MgPd8Cu2 [#12]
functional: DFT (r2SCAN)
stiffness matrix element C11: 243 GPa
stiffness matrix element C12: 149 GPa
stiffness matrix element C13: 101 GPa
stiffness matrix element C22: 206 GPa
stiffness matrix element C23: 141 GPa
stiffness matrix element C33: 247 GPa

SrCrSi4O10 [P4/ncc]
functional: r2SCAN+U
3d orbital population per Cr atom (occupied states): 4.4
DOS-weighted average of E − E_VBM over occupied Cr 3d states: -0.78 eV
3p orbital population per Si atom (occupied states): 0.9
DOS-weighted average of E − E_VBM over occupied Si 3p states: -6.77 eV
2p orbital population per O atom (occupied states): 5.2
DOS-weighted average of E − E_VBM over occupied O 2p states: -4.77 eV